Calculated properties

DFT-r2SCAN predicts that the Na_Al defect in scandium trialuminide [Pm-3m] has a net Bader charge of sodium of 0.70 e, a local magnetic moment on Na of 0.0 μ_B, a V_rel of 10.1 Å³, a closest Na-Al contact of 2.93 Å and a closest Na-Sc contact of 2.96 Å.